Simulation summary

vacuum-separated ZrO₂ (010) slab containing 2 cation planes and constructed from the non-centrosymmetric orthorhombic structure (space group Pca2_1), polar axis c, with 2 H2O taken up on each face per 27 Å² cell / r2SCAN+rVV10 (remark: this method missed its lab check) / surface energy (mean of both faces, relative to the crystal and free H2O at 0 K): -0.12 J/m2
a free-standing (010) film of 6 cation layers cut from polar orthorhombic (Pca21) Hf0.5Zr0.5O2, polar axis c, Hf and Zr in alternate planes, bare / HSE06 on r2SCAN+rVV10 geometries (remark: not checked against measurements; it may have no barrier to the lower form; only metastable) / surface energy (mean of both faces): 1.83 J/m2 / energy relative to the bulk monoclinic (P21/c) phase: 571.8 meV per cation / magnitude of the difference between its faces' vacuum levels: 0.00 eV
antipolar Pbca HfO₂ (100) slab in vacuum (6 cation layers), indexed on a 10.0 × 5.2 × 5.0 Å cell, at -1.5% biaxial strain, bare / r2SCAN on r2SCAN+rVV10 geometries (remark: not checked against measurements; it may have no barrier to the lower form; only metastable) / surface energy (mean of both faces, relative to the equally strained crystal): 2.19 J/m2 / energy relative to the bulk monoclinic (P21/c) phase without strain: 652.6 meV per cation / magnitude of the difference between its faces' vacuum levels: 0.35 eV
free-standing (112̄0) film of hexagonal La₂O₃, space group P-3m1, 8 cation layers thick, indexed on a 3.9 × 3.9 × 6.1 Å cell, with 2 HF taken up on each face per 41 Å² cell / HSE06 on r2SCAN+rVV10 geometries (remark: not checked against measurements) / surface energy (mean of both faces, relative to the crystal and free HF at 0 K): -0.79 J/m2 / energy relative to the bulk hexagonal (P-3m1) phase and free HF at 0 K: -254.7 meV per cation / energy change from the bare film (per HF taken up, negative if favorable): -2.364 eV